When orthorhombic Ca2ZnNi2 [Immm, no. 71] (-0.8% biaxial strain in the (100) plane) is calculated with HSEsol, the density of states within about 0.2 eV of the Fermi level is 0.381 states/eV per atom, the energy relative to the unstrained cell is 0.741 meV/atom and the mean in-plane stress, positive in tension is -0.695 GPa.
We ran HSEsol on cubic CaLaCoGa [F-43m, no. 216] (remark: not the ground state) and found that its density of states within about 0.2 eV of the Fermi level is 0.473 states/eV per atom, its spin polarisation near the Fermi level is 18.60 %, its shear modulus (Hill average) is 29.76 GPa, its Young's modulus (Hill average) is 74.24 GPa, its elastic constant C11 is 75.38 GPa and its elastic constant C12 is 35.73 GPa.